Simulation summary

Compound & Space group & Method & Theoretical difference between the minimum direct gap and the fundamental gap with the TASK functional [eV] \\
\hline
ScAlCO & P63mc, #186 & TASK & 1.26 \\
strontium arsenate (Sr3(AsO4)2) & R-3m, #166 & TASK & 0.06 \\